Calculated properties

With transition-state theory on r2SCAN+rVV10, we obtain for dicarbonyl(cyclopentadienyl)cobalt adsorbed on a full inhibitor layer of aniline (bound by aniline → C6H6N* + ½ H2; 2.0 per nm²) on bare cobalt(0001) (simulation cell cross-section 1.47 nm²) (remark: not checked against measurements; the inhibitors move aside, over an unknown barrier; with estimated vibrations) a Arrhenius activation energy of molecular desorption (250 °C) of 0.68 eV, a log10 of the prefactor of molecular desorption in s⁻¹ (250 °C) of 17.2, a log10 of the rate constant of molecular desorption in s⁻¹ (150 °C) of 9.0, a log10 of the rate constant of molecular desorption in s⁻¹ (250 °C) of 10.6 and a log10 of the rate constant of molecular desorption in s⁻¹ (350 °C) of 11.6.
With rev-vdW-DF2//r2SCAN+rVV10, we obtain for the reaction O-[C3H9Si]* + Hf(NMe2)4 → O-Hf(NMe2)3* + [C3H9Si]NMe2 (Hf(NMe2)4 = tetrakis(dimethylamido)hafnium) at a full inhibitor layer of (dimethylamino)trimethylsilane (bound by SiMe3(NMe2) + H* → SiC3H9* + C2H7N; 2.5 per nm²), less one molecule per cell, on amorphous Si2N2O with 1.7 NH2, 3.4 OH and 3.4 NH per nm² (1.18 nm² cell) (remark: not checked against measurements; its edge-sharing tetrahedra may be unusually reactive; one patch of a glass that a learned potential made; the slab has a lower form) a reaction energy (from the separated reactants to the adsorbed products) of 0.00 eV and a reaction energy (from the separated reactants to the separated products) of -0.58 eV.
Calculations on the reaction Hf(NMe2)4 → Hf(NMe2)3* + NMe2* (Hf(NMe2)4 = tetrakis(dimethylamido)hafnium) on (0001) facet of hexagonal La2O3 bearing 10.0 hydroxyl (OH) groups per square nanometer (simulation cell cross-section 1.20 nm²) with r2SCAN+rVV10 (remark: not checked against measurements; the slab has a lower form; the surface has many forms, and lower ones may exist) yield a reaction energy (from the separated reactants to the adsorbed products) of -1.52 eV.
Calculations on the reaction Mo(MeCp)(CO)2(NO) → Mo(CO)2(NO)* + MeCp* (Mo(MeCp)(CO)2(NO) = dicarbonyl(methylcyclopentadienyl)(nitrosyl)molybdenum) on a-Ta2O5 slab with 4.7 surface OH per nm² (simulation cell cross-section 1.27 nm²) with r2SCAN+rVV10 (remark: not checked against measurements; one patch of a glass that a learned potential made; the slab has a lower form) yield a reaction energy (from the separated reactants to the adsorbed products, with the surface annealed) of -0.45 eV.
With r2SCAN+rVV10, we obtain for silicon (100) surface, 2×1 dimer reconstruction, with one hydrogen atom on each dimer atom (simulation cell cross-section 2.36 nm²) a highest occupied level of the slab (relative to vacuum) of -5.39 eV and a lowest unoccupied level of the slab (relative to vacuum) of -3.40 eV.
Calculations on bis(N,N'-diisopropylacetamidinato)cobalt adsorbed on a full inhibitor layer of (dimethylamino)trimethylsilane (bound by SiMe3(NMe2) + H* → SiC3H9* + C2H7N; 2.8 per nm²) on a-SiO2 slab with 4.1 surface OH per nm² (simulation cell cross-section 1.45 nm²) with rev-vdW-DF2//r2SCAN+rVV10 (remark: not checked against measurements; one patch of a glass that a learned potential made; the slab has a lower form) yield a molecular adsorption energy (negative if bound) of -0.72 eV.
With optB88-vdW//r2SCAN+rVV10, we obtain for (cyclopentadienyl)tris(dimethylamido)hafnium adsorbed on a full inhibitor layer of 1-octanethiol (bound by OctSH → C8H17S* + ½ H2; 5.7 per nm²) on bare ruthenium(0001) (simulation cell cross-section 1.57 nm²) (remark: not checked against measurements) a molecular adsorption energy (negative if bound) of -0.72 eV.
Calculations on HfCl4 adsorbed on a full inhibitor layer of (3-aminopropyl)triethoxysilane (bound by APTES → SiC9H22NO3* + H*; 1.7 per nm²), less one molecule per cell, on a-Si3N4 with 4.3 NH2/nm² and 4.3 NH/nm² (simulation cell cross-section 1.16 nm²) with transition-state theory on optB88-vdW//r2SCAN+rVV10 (remark: not checked against measurements; one patch of a glass that a learned potential made; the slab has a lower form; with estimated vibrations) yield a Arrhenius activation energy of molecular desorption (250 °C) of 2.35 eV, a log10 of the rate constant of molecular desorption in s⁻¹ (150 °C) of -9.2, a log10 of the rate constant of molecular desorption in s⁻¹ (250 °C) of -3.8 and a log10 of the rate constant of molecular desorption in s⁻¹ (350 °C) of -0.2.
Calculations on the reaction [C4H9S]* + HfCl4 → Cl* + [C4H9S]HfCl3 at a full inhibitor layer of butanethiol (bound by BuSH → C4H9S* + H*; 3.6 per nm²) on bare CoSi2(111), ending in a Si-Co-Si trilayer (1.10 nm² cell, gas at 10 Pa) with transition-state theory on optB88-vdW//r2SCAN+rVV10 (remark: not checked against measurements; from a constrained structure, not a true saddle; with estimated vibrations) yield a Arrhenius activation energy of the reaction from the adsorbed state (250 °C) of 0.73 eV, a log10 of the rate constant of the reaction from the adsorbed state in s⁻¹ (250 °C) of 5.6 and a log10 of the reaction probability per collision (250 °C) of -6.6.
Calculations on the reaction O-H* + InMe3 → O-InMe2* + CH4 (InMe3 = trimethylindium) at a full inhibitor layer of (dimethylamino)trimethylsilane (bound by SiMe3(NMe2) + H* → SiC3H9* + C2H7N; 2.7 per nm²) on a-Al2O3 slab with 7.2 surface OH per nm² (simulation cell cross-section 1.11 nm²) with r2SCAN+rVV10 (remark: not checked against measurements; from a constrained structure, not a true saddle; one patch of a glass that a learned potential made; the slab has a lower form) yield a transition-state energy (relative to the separated reactants) of 0.26 eV, an activation barrier (from the adsorbed state) of 0.96 eV and a shift of the transition-state energy by the inhibitor (inhibited less uninhibited surface, each at its best site) of 1.20 eV.
With optB88-vdW//r2SCAN+rVV10, we obtain for the reaction [C6H9]* + RuO4 → [C6H9]O2RuO2* at a full inhibitor layer of 1-hexyne (bound by BuCCH → C6H9* + ½ H2; 5.6 per nm²), less one molecule per cell, on pristine TiN(100) (simulation cell cross-section 1.78 nm²) (remark: not checked against measurements; its electronic state is in doubt; other bonds change too) a reaction energy (from the separated reactants to the adsorbed products) of -4.17 eV.
Calculations on the reaction [C8H17S]* + Hf(NMe2)4 → NMe2* + [C8H17S]Hf(NMe2)3 (Hf(NMe2)4 = tetrakis(dimethylamido)hafnium) at a full inhibitor layer of 1-octanethiol (bound by OctSH → C8H17S* + ½ H2; 6.1 per nm²), less one molecule per cell, on bare W(110) (1.48 nm² cell, gas at 10 Pa) with transition-state theory on rev-vdW-DF2//r2SCAN+rVV10 (remark: not checked against measurements; an inhibitor lifts off the surface, over an unknown barrier; from a constrained structure, not a true saddle; the final products' energy is unknown; with estimated vibrations) yield a log10 of the net rate per site in s⁻¹, ignoring competing reactions (150 °C) of -79.9, a log10 of the net rate per site in s⁻¹, ignoring competing reactions (250 °C) of -65.9 and a log10 of the net rate per site in s⁻¹, ignoring competing reactions (350 °C) of -56.4.